Simulation summary

(110) Hf2ZrCo3 surface (P4/mmm), d_slab = 8.8 Å / HSE06 / electronic density of states near the Fermi level (within about 0.2 eV) 0.490 states/eV per atom / spin polarization near the Fermi level 11.26 %
(001) Bi5Se8 surface (F-43m), d_slab = 17.9 Å / HISS / electronic density of states near the Fermi level (within about 0.2 eV) 0.305 states/eV per atom
(010) TiSiGe surface (Fdd2), d_slab = 8.6 Å / r2SCAN / electronic density of states near the Fermi level (within about 0.2 eV) 0.677 states/eV per atom
ScPd2Ga (P63/mmc) / optB88-vdW / electronic density of states near the Fermi level (within about 0.2 eV) 0.630 states/eV per atom